Simulation summary

alpha-quartz SiO2 in P3221, C on Si's site, charge -1, spin 1/2, about C1 symmetry, nucleus: O with 1 C at 1.36 Å and 1 Si at 1.63 Å, 1.36 Å from the atom with the most spin, the higher in isotropic coupling's size of 2 such / PBEsol on HSE06 geometries (remark: this charge is never the stable one) / ¹⁷O Fermi contact term -3.82 MHz / anisotropic ¹⁷O hyperfine coupling constant b (A∥ = a + 2b) -16.5 MHz / oxygen-17 quadrupole coupling constant (QCC) -8.67 MHz / N↑ − N↓ in the atom's Voronoi cell 0.093 electrons
hafnium oxide (HfO2) in Pca2_1, complex formed by an O vacancy defect and C on the O site, charge -1, spin 1/2, on the O site with 3 Hf at a mean 2.10 Å and the O site with 4 Hf at a mean 2.18 Å, about C1 symmetry, nucleus: O with 3 Hf at 2.05 to 2.17 Å, 3.74 Å from the atom with the most spin / DD-PBE0 on HSE06 geometries (remark: this charge is never the stable one; the electron may be partly the host's own) / ¹⁷O Fermi contact term -9.01 MHz / anisotropic ¹⁷O hyperfine coupling constant b (A∥ = a + 2b) -2.64 MHz / oxygen-17 quadrupole coupling constant (QCC) 1.63 MHz / N↑ − N↓ in the atom's Voronoi cell 0.041 electrons
anatase titanium dioxide, Cu on the Ti site, charge +1, spin 2, about Cs symmetry, nucleus: O with 2 Ti at 1.92 Å and 1 Cu at 1.96 Å, 1.96 Å from the atom with the most spin / DD-PBE0 on HSE06 geometries (remark: a lower, rearranged state exists) / ¹⁷O Fermi contact term -12.6 MHz / anisotropic ¹⁷O hyperfine coupling constant b (A∥ = a + 2b) -9.33 MHz / N↑ − N↓ in the atom's Voronoi cell 0.225 electrons
sapphire (alumina), Zn on the Al site, charge +1, spin 1, about C3 symmetry, nucleus: O with 3 Al at 1.85 to 1.96 Å and 1 Zn at 1.93 Å, 2.71 Å from the atom with the most spin, mean of 3 alike / HSE06 / ¹⁷O Fermi contact term -9.58 MHz / anisotropic ¹⁷O hyperfine coupling constant b (A∥ = a + 2b) -13.3 MHz / oxygen-17 quadrupole coupling constant (QCC) -4.29 MHz / quadrupole asymmetry parameter 0.73 / N↑ − N↓ in the atom's Voronoi cell 0.152 electrons / spin-up minus spin-down s occupation in the atom's PAW sphere 0.004 electrons
monoclinic ZrO2 in P21/c, interstitial N, charge +2, spin 1/2, about C1 symmetry, nucleus: O with 4 Zr at 2.10 to 2.27 Å, 2.46 Å from the atom with the most spin / r2SCAN on HSE06 geometries (remark: in a test radical the isotropic part was over 25% off the all-electron value) / ¹⁷O Fermi contact term -13.4 MHz / anisotropic ¹⁷O hyperfine coupling constant b (A∥ = a + 2b) -3.67 MHz